Computed values

- Ba2HFCl2 [P-4m2]: HSE12 (remark: without LO-TO splitting) ω_max(Γ) 842 cm⁻¹
- Al4NPAs2 [P-42m], -2% biaxial strain in the (001) plane: HSE computed minimum vertical band gap 0.458 eV, ΔE vs. the undeformed cell 7.498 meV/atom, direction-averaged in-plane stress σip (positive for tension) -3.344 GPa
- Cd6S3Se2Te [P3m1]: GGA-PBEsol elastic constant C44 12.93 GPa, Poisson's ratio from the Hill-averaged bulk and shear moduli 0.370, polycrystalline longitudinal sound velocity 3.704 km/s, transverse sound velocity vt of the polycrystalline aggregate 1.685 km/s, elastic Debye temperature θD 187.8 K
- Y2LiSi2 [P4/mbm]: GGA-PBEsol enthalpy of formation -0.7 eV atom⁻¹
- Pt4AgTiCu4 [Pmmm], -1.5% biaxial strain in the (100) plane: HSE atomic volume 14 Å3/atom
- Ga7P2Sb5 [R3m]: GGA-PBEsol enthalpy of formation -0.1 eV atom⁻¹
- HfPd3 [Pm-3m]: vdW-DF-cx DOS within ~0.2 eV of EF 0.340 states/eV per atom, mean carrier speed at the Fermi energy 2.552 10⁵ m/s
- Mg3Zn3S2Te2Se2 [Cm]: PET-MAD-S 1.6 (machine-learned potential) transverse sound velocity vt of the polycrystalline aggregate 2.302 km/s, elastic Debye temperature θD 261.1 K